Computed values

rev-vdW-DF2 predicts that SiH₃CH₃ on EtCp-precovered (1.9 nm⁻²) Ni/Si-terminated NiSi(111) (1.54 nm² cell) has a nearest surface Ni distance from adsorbate Si of 2.39 angstrom, a nearest surface Ni distance from adsorbate H of 1.51 angstrom, an intra-adsorbate C–H bond length of 1.10 angstrom, an intra-adsorbate C–Si bond length of 1.90 angstrom and a largest Si-H bond length inside the adsorbate of 1.81 angstrom.